Computed values

Ge dangling bond (backed by three Ge) with added F near the interface of nitrided GeO2 on Ge(001), located in Ge, interface 1 at a distance of 0.9 Å
functional: HSE
remark: one site in one model; the site was built around H, so may be tight; a lower structure may be missing; not checked against measurements
binding energy (positive = bound) relative to interstitial F located 7.0 Å into the Ge, with the Fermi level at the Ge valence band maximum: 1.69 eV
Eb (relative to F_i at 7.0 Å depth in Ge, EF = EV + Eg/2 of Ge, positive if bound): 1.36 eV
binding energy Eb vs. F_i located 7.0 Å into the Ge (EF at the Ge CBM, positive = bound): 0.70 eV